Calculated properties

Within EAM (force field), PtAu4Cu5(101) (space group P4/mmm, #123) (11.0 Å thick film) is found to have a surface formation energy of 1.62 J/m2. V2In(100) (space group I4/mmm, #139) (6.3 Å thick film) was studied in PBEsol, where its surface formation energy equals 2.30 J/m2. BaMo3Se3(0001) (space group P63/m, #176) (11.2 Å thick film) was studied in r2SCAN+D3(BJ)-ATM (remark: doubtful: it includes the strain energy of another functional's geometry), where its surface formation energy equals 1.08 J/m2. CuAl2Se4(101) (space group I-42m, #121) (9.5 Å thick film) was studied in r2SCAN, where its surface formation energy equals 0.63 J/m2.